Calculated properties

Crystal & Symmetry & Theory & Remark & Result \\
\hline
thallium hafnium fluoride (Tl$_2$HfF$_6$) & R3m & r²SCAN & - & ρ 5.58 g/cm³; atomisation energy per atom 4.87 eV/atom \\
fluoborite (Mg$_3$(BO$_3$)F$_3$) & - & r²SCAN & - & E$_f$ -3.34 eV/atom \\
strontium iodide (SrI$_2$) & Pnma & r2SCAN+rVV10 & without LO-TO splitting & ω$_{max}$(Γ) 138 cm^-1 \\
Cs2 Mg1 O4 Si1 & I-4 & r²SCAN & without LO-TO splitting & ω$_{max}$(Γ) 929 cm^-1 \\